Calculated properties

Within WC, the monoclinic Pb3S2I2 (001) surface (C2/m) (film 16.2 angstroms in thickness) (remark: doubtful: it includes the strain energy of another functional's geometry) is found to have a γ_surf of 0.05 J/m^2.